Computed values

ordered GaTe0.5Se0.5 (space group R3m), +3% isotropic strain within the (0001) plane; optB88-vdW; energy relative to the unstrained cell: 12.06 meV/atom; mean in-plane stress, positive in tension: 2.146 GPa
V4Cr (space group R-3m), at 12 GPa; GGA-PBEsol (remark: without LO-TO splitting); highest zone-center phonon: 307 cm-1
YSc2N (space group R-3m); HSE; elastic Debye temperature: 330.0 K
Ga6AlSb7 (space group R3m); GGA-PBEsol; elastic constant C44: 27.43 GPa; Poisson's ratio (Hill average): 0.251; Vickers hardness (empirical estimate): 4.664 GPa; longitudinal speed of sound in a polycrystal: 4.156 km/s; transverse speed of sound in a polycrystal: 2.397 km/s; elastic Debye temperature: 259.0 K
FeTaO4 (space group F222); r²SCAN; density: 6.769 g/cm³; mean distance to the nearest neighbour: 1.976 Å; lattice constant a: 5.453 Å; lattice constant b: 5.454 Å; lattice constant c: 9.924 Å; mean distance from the Ta site to its 6 nearest neighbours: 1.972 Å
KNaRb2Se2 (space group P4mm); HSE; calculated smallest direct gap: 2.300 eV; median energy of the optical transitions: 6.006 eV
AlIn3S2Se4 (space group Cm); PET-MAD-S 1.6 (machine-learned potential) (remark: without LO-TO splitting); highest zone-center phonon: 476 cm-1
MnSi2 (space group P6222); r²SCAN; volume: 11.5 Å³/atom